Computed values

formula; symmetry; method; result
rhombohedral C30H41KO6Si; R3m; r²SCAN+rVV10; "electrons per atom (filled shells, C 2p) 2.9; band centre from the valence band top (filled shells, C 2p) -5.82 eV; electrons per atom (filled shells, O 2p) 4.4; band centre from the valence band top (filled shells, O 2p) -5.19 eV"
orthorhombic barium digermanate; Cmce; r²SCAN; bulk modulus 113 GPa